Crystal, Case, Functional, Remark, Fraction of free carriers localised on layer 3 from the bottom at a hole concentration of 1×10¹³ cm⁻², Fraction of free carriers localised on layer 4 from the bottom at a hole concentration of 1×10¹³ cm⁻², Fraction of free carriers localised on layer 1 from the bottom at a hole concentration of 0.3×10¹³ cm⁻², Fraction of free carriers localised on layer 2 from the bottom at a hole concentration of 0.3×10¹³ cm⁻², Fraction of free carriers localised on layer 3 from the bottom at a hole concentration of 0.3×10¹³ cm⁻², Fraction of free carriers localised on layer 4 from the bottom at a hole concentration of 0.3×10¹³ cm⁻²
"few-layer WS2 (N = 4, stacking order AbA BcB AbA BcB)", "bottom-up stacking notation, uppercase anions, clamped-ion calculation with symmetric dual-gate doping and 300 K carriers", rev-vdW-DF2 with spin-orbit coupling, not checked against measurements, 0.35, 0.12, 0.11, 0.43, 0.36, 0.10